We ran r²SCAN + one-dimensional multiphonon theory with HSE06 coupling on S on O's site next to a vacancy of Ga in beta-Ga2O3 in C2/m (on the Ga site with 4 O neighbours at a mean 1.84 Å and the O site with 3 Ga neighbours at a mean 1.87 Å, net spin 0 μB at charge +1 and 1 μB at charge 0) (remark: one charge is never the lowest (negative U); the same atoms are lower as another defect; it has rearranged away from the named sites; from an extrapolated curve; other routes probably dominate; such values missed their lab check badly, and real capture can be far faster) and found that its direct NMP electron capture cross section, 300 K, charge state +1 is 1.5e-24 cm².
We ran HISS + one-dimensional multiphonon theory with HSE06 coupling on a pair made of a vacancy on the silicon sublattice and vanadium substituting for silicon in 4H-SiC (hk configuration on Si sites, total magnetic moment 1 μ_B for q = -2 and 0 μ_B for q = -3) (remark: the spin is unsure; a lower electronic state was found; may be a broken-symmetry spin state; such values missed their lab check badly, and real capture can be far faster) and found that its direct NMP electron capture cross section, 300 K, charge state -2 is 9.6e-22 cm².
We ran HSE06 + one-dimensional multiphonon theory on a pair made of a native nitrogen interstitial and iron substituting for gallium in wurtzite GaN (net magnetization 3 μB (q = +1), 4 μB (q = 0), metastable geometry for q = +1) (remark: may be a broken-symmetry spin state; other routes probably dominate; such values missed their lab check badly, and real capture can be far faster) and found that its direct NMP electron capture cross section, 300 K, charge state +1 is 2.9e-22 cm², its direct NMP electron capture cross section, 150 K, charge state +1 is 2.1e-22 cm², its direct NMP electron capture cross section, 450 K, charge state +1 is 6.3e-22 cm², its electron capture coefficient Cn at room temperature by direct multiphonon capture, initial charge state +1 is 7.5e-15 cm³/s and its Ea of the electron capture cross section around 300 K, defect initially in charge state +1 is 0.04 eV.
When C on Si's site next to Te on Si's site in diamond cubic Si in Fd-3m (net spin 1 μB at charge +1 and 0 μB at charge 0) is calculated with HSE06 + one-dimensional multiphonon theory (remark: from an extrapolated curve; other routes probably dominate; such values missed their lab check badly, and real capture can be far faster), the direct NMP electron capture cross section, 300 K, charge state +1 is 7e-19 cm², the direct NMP electron capture cross section, 150 K, charge state +1 is 1.1e-19 cm², the direct NMP electron capture cross section, 450 K, charge state +1 is 4e-18 cm², the electron capture coefficient Cn at room temperature by direct multiphonon capture, initial charge state +1 is 1.5e-11 cm³/s and the Ea of the electron capture cross section around 300 K, defect initially in charge state +1 is 0.10 eV.
When a native oxygen interstitial in ordered Hf0.5Zr0.5O2 in Pc, monoclinic (overall spin moment 1 μB when the defect charge is +1, 0 μB when it is 0) is calculated with HISS + one-dimensional multiphonon theory with HSE06 coupling (remark: one charge is never the lowest (negative U); the host also self-traps holes; depends on where the coupling is taken; such values missed their lab check badly, and real capture can be far faster), the direct nonradiative multiphonon hole capture cross section at room temperature, initial charge state 0 is 5.5e-16 cm².
When a pair made of carbon substituting for silicon and aluminum substituting for silicon in α-quartz SiO2 (overall spin moment 1 μB when the defect charge is 0, 0 μB when it is -1) is calculated with HSE06 + one-dimensional multiphonon theory (remark: the carrier changes its orbital on the way; one vibration describes it poorly; from an extrapolated curve; other routes probably dominate; near or past the s-wave limit, so it only shows fast capture; such values missed their lab check badly, and real capture can be far faster), the direct nonradiative multiphonon hole capture cross section at room temperature, initial charge state -1 is 3.8e-14 cm², the direct nonradiative multiphonon hole capture cross section at T = 150 K, initial charge state -1 is 7.5e-14 cm², the direct nonradiative multiphonon hole capture cross section at T = 450 K, initial charge state -1 is 2.6e-14 cm², the direct multiphonon hole capture coefficient at room temperature for the defect in charge state -1 is 2.2e-07 cm³/s and the thermal activation energy of σp near 300 K, hole capture by the defect in charge state -1 is -0.02 eV.
When a pair made of an interstitial hydrogen atom and magnesium substituting for hafnium in m-HfO2 (overall spin moment 1 μB when the defect charge is 0, 0 μB when it is -1) is calculated with DD-r²SCAN + one-dimensional multiphonon theory with HSE06 coupling (remark: one charge is never the lowest (negative U); the host also self-traps holes; from an extrapolated curve; near or past the s-wave limit, so it only shows fast capture; such values missed their lab check badly, and real capture can be far faster), the direct nonradiative multiphonon hole capture cross section at room temperature, initial charge state -1 is 6.2e-13 cm².
When osmium substituting for titanium in rutile (TiO2) (overall spin moment 2 μB when the defect charge is 0, 1 μB when it is -1) is calculated with r²SCAN + one-dimensional multiphonon theory with HSE06 coupling (remark: depends on the cell's size; the host also self-traps holes; other routes probably dominate; such values missed their lab check badly, and real capture can be far faster), the direct nonradiative multiphonon hole capture cross section at room temperature, initial charge state -1 is 3.5e-24 cm².